Q: What does DFT (PBEsol) give for HfWO5 [No. 31]?
A: The me* is 0.74 mₑ.

Q: What does DFT (r2SCAN) give for CdZn2SeTe2 [No. 8]?
A: The me* is 0.11 mₑ.

Task: estimate the DFT (PBEsol) result for Cu2InScO4 [No. 10] (with the lattice vectors of Cu2InAlO4).
Answer: average nearest-neighbour interatomic distance 1.849 Å and average nearest-neighbor distance at the 6-coordinate Sc site 2.050 Å

Task: estimate the RPBE result for cubic ZnS (remark: doubtful: it includes the strain energy of another functional's geometry).
Answer: formation energy from the elements -0.75 eV per atom
Experiment gives it a formation enthalpy of -203 kJ/mol, or -1.05 eV/atom (zinc blende, 298 K).